First-principles data

Calculations on an atomic F overlayer on CoAl(110) with mixed Al/Co termination (10.3 × 10¹⁴ F atoms/cm²) with rev-vdW-DF2 (remark: this method missed its lab check on pure metals; magnetic, but relaxed without spin; metastable, as a structure with another adatom moved lies lower) yield a mean adsorption energy per F atom (F taken from gaseous HF minus ½ H2, negative if exothermic) of -1.04 eV.